Simulation summary

We ran RPBE//rev-vdW-DF2 on the elementary step *RhCl3 + *SiCl3 → *RhCl2 + *SiCl4 on the Si-terminated RhSi(011) surface (MnP structure, b < a < c) (remark: this method puts whole depositions too far uphill) and found that its energy change of the surface reaction, each species adsorbed on its own is 0.10 eV. We ran r2SCAN+rVV10 on the etch step (*Ge)2(*GeH)GeH + H(g) → (*Ge)2GeH2 + *GeH• (H• breaking the Ge-Ge dimer bond) on H/Ge(100)-(2×1) with H-Ge-Ge-H dimers (simulation cell of 1.28 nm²) (remark: not checked against measurements) and found that its E(product) − E(separated reactants) is -1.33 eV. We ran rev-vdW-DF2//r2SCAN+rVV10 on the etch step *MoF3 + *F → MoF4(g) (the Mo is an adatom, and takes F from the terrace) on Mo(110) with a terrace F density of 8.0 per nm² (surface area of 1.12 nm² per cell) (remark: not checked against measurements; the open-shell product is less sure) and found that its reaction energy with the separated products as the final state is 3.43 eV and its desorption energy of the gaseous reaction product is 3.70 eV. When SiBrCl_ads → SiBr_ads + Cl_ads on silicon-terminated NbSi2(10-12) is calculated with rev-vdW-DF2 (remark: not checked against measurements), the energy change of the surface reaction, each species adsorbed on its own is -0.91 eV. When cyclo[C(CHCH2)CHCHCHCHCH]_ads → cyclo[C(CHCH)CHCHCHCHCH]_ads + H_ads at the ruthenium (10-11) surface is calculated with r2SCAN+rVV10//rev-vdW-DF2 (remark: not checked against measurements), the energy change of the surface reaction, each species adsorbed on its own is -0.27 eV. We ran r2SCAN+rVV10//rev-vdW-DF2 on OH_ads → H_ads + O_ads on θ-CuAl2(001), Al-terminated (remark: not checked against measurements) and found that its energy change of the surface reaction, each species adsorbed on its own is -0.54 eV. We ran optB88-vdW//rev-vdW-DF2 on the reaction HCOO* → CO2* + H* on Ni(111) (remark: not checked against measurements) and found that its energy change of the surface reaction, each species adsorbed on its own is 0.22 eV. We ran rev-vdW-DF2 on CH3C(N)NC* dissociation into CH3CN* and CN* on Ir(111) (remark: not checked against measurements) and found that its energy change of the surface reaction, each species adsorbed on its own is 0.51 eV. We ran optB88-vdW//rev-vdW-DF2 on the splitting of adsorbed SiHI2 into adsorbed SiI2 and one hydrogen adatom on the silicon-terminated (10-11) plane of hexagonal MoSi2 (remark: not checked against measurements; the surface itself rearranges; an adsorbate has partly split) and found that its energy change of the surface reaction, each species adsorbed on its own is -0.54 eV. We ran RPBE//r2SCAN+rVV10 on the reaction O-Zr(NMe2)3* + O3 → O-Zr(NMe2)2(NMeCH2-OOOH)* (oxidant's insertion; following O-H* + Zr(NMe2)4 → O-Zr(NMe2)3* + HNMe2; the grafted Zr is bonded to two O of the surface) on hydroxylated monoclinic ZrO2(-111) with 4.5 bridging OH/nm² (A = 1.33 nm² per surface cell) (remark: not checked against measurements) and found that its energy of the product relative to the separated reactants is -1.53 eV and its energy change from the separated reactants to the product, at the best site located is -1.38 eV. We ran HSE06-D3(BJ)//r2SCAN+rVV10 on the etch step F(g) → F (on its neighbour Si), with the surface's Si-Si parted (the first reaction of F• near the Si-Si back bond of (*Si)2SiF2; once the site has reacted with 1 F2) on (2×1)-reconstructed Si(100) carrying one F on every dimer atom (surface area of 1.18 nm² per cell) (remark: not checked against measurements) and found that its E(product) − E(separated reactants) is -2.91 eV. When CHCHCHC* dissociation to CHCHCH* + C* over the Si-terminated C54-TiSi2(111) slab is calculated with RPBE//rev-vdW-DF2 (remark: not checked against measurements; the surface itself rearranges), the energy change of the surface reaction, each species adsorbed on its own is -0.07 eV.